Computed values

- methylated amorphous SiO2 as a model for SiOCH, with 2.8 Si–CH3 nm⁻² and 1.4 OH nm⁻², reaction Ru(chd)(CO)3 → Ru(chd)(CO)2* + CO (Ru(chd)(CO)3 = tricarbonyl(1,3-cyclohexadiene)ruthenium) at a full inhibitor layer of (dimethylamino)trimethylsilane (bound by SiMe3(NMe2) + H* → SiC3H9* + C2H7N; 0.7 per nm²), 1.45 nm² cell, gas at 10 Pa: transition-state theory on r²SCAN+rVV10 (remark: not checked against measurements; a product has no bond to the surface, and might desorb; one patch of a glass that a learned potential made; the slab may have a lower form; with estimated vibrations) common logarithm of the rate coefficient for the reverse process (per second) at 250 °C 12.5, E_a for desorption of the gaseous product (Arrhenius, 250 °C) 0.21 eV, log10 of the prefactor of desorption of the gaseous product in s⁻¹ at 250 °C 14.7, common logarithm of k_des in s⁻¹ for the volatile product at 250 °C 12.6
- clean TiSi2(001) with the C54 structure, reaction [C4H9S]* + MoCl5 → Cl* + [C4H9S]MoCl4 at a full inhibitor layer of butanethiol (bound by BuSH → C4H9S* + H*; 5.1 per nm²), 1.57 nm² cell, gas at 10 Pa: transition-state theory on r²SCAN+rVV10 (remark: not checked against measurements; each molecule is taken to wait as the bound ion; from a constrained structure, not a true saddle; other bonds change too; the slab has a lower form; with estimated vibrations) common logarithm of the rate coefficient for the reverse process (per second) at 400 °C 2.4, log10 of the reaction probability per impingement at T = 400 °C -4.4
- bare tungsten(110), reaction Ru(acac)2(CO)2 → Ru(acac)(CO)2* + acac* (Ru(acac)2(CO)2 = bis(acetylacetonato)dicarbonylruthenium), 1.48 nm² cell, gas at 10 Pa: transition-state theory on optB88-vdW//r²SCAN+rVV10 (remark: r2SCAN+rVV10 missed its lab check on sticking probabilities; crowded by its periodic images; the saddle covers only part of the step) common logarithm of the rate coefficient for the reverse process (per second) at 250 °C 12.4
- bare copper(111), reaction [C5H7O2]* + Hf(NMe2)4 → NMe2* + [C5H7O2]Hf(NMe2)3* (Hf(NMe2)4 = tetrakis(dimethylamido)hafnium) at a full inhibitor layer of acetylacetone (enol) (bound by Hacac → C5H7O2* + ½ H2; 2.7 per nm²), 1.48 nm² cell, gas at 10 Pa: transition-state theory on rev-vdW-DF2//r²SCAN+rVV10 (remark: not checked against measurements; a product has no bond to the surface, and might desorb; an unconfirmed saddle; with estimated vibrations) common logarithm of the rate coefficient for the reverse process (per second) at 250 °C 0.9